{"compound": "Ca2TiPt3Si4", "space_group": "P-4m2", "method": "r2SCAN", "remark": "metallic, and in good metals electrons carry most of the heat", "bulk over shear modulus": 2.79, "longitudinal sound speed [km/s]": 4.91, "transverse sound speed [km/s]": 2.42, "mean sound speed [km/s]": 2.72, "Debye temperature [K]": 310, "minimum lattice thermal conductivity [W/(m K)]": 0.80}
{"compound": "Cu2WO5", "space_group": "C2/m", "method": "r2SCAN", "field gradient Vzz (W) [×10²¹ V/m²]": -7.80, "field gradient's asymmetry (W)": 0.23}
{"compound": "SrCrPa2O8", "space_group": "Cmmm", "method": "r2SCAN", "sizes of spin moments (with spin-orbit coupling, Cr) [μB]": 1.70}
{"compound": "Ba2SnVO6", "space_group": "I4/mmm", "method": "r2SCAN+U", "sizes of spin moments (with spin-orbit coupling, V) [μB]": 0.80}